CaZnOS in P63mc, Zn vacancy, in the growth that favours it most by r²SCAN with HSE06 band edges → formation energy with Fermi level in mid gap 1.82 eV
Mg2S4SeZn3 in I-4m2, N substituting for S, 4f position, fractional coordinates 0, 0.5, 0.64, optimal growth conditions for forming this defect by r²SCAN with HSE06 band edges → formation energy with Fermi level in mid gap 1.68 eV